wurtzite AlN (space group P63mc), Mg on Al's site next to Mg on Al's site, charge 0, spin 1, about Cs symmetry, nucleus: N with 2 Al at 1.87 Å and 2 Mg at 2.02 to 2.19 Å, with the most spin | r2SCAN on HSE06 geometries | ¹⁴N nuclear quadrupole coupling constant 5.39 MHz | net spin within the atom's Voronoi cell 0.651 electrons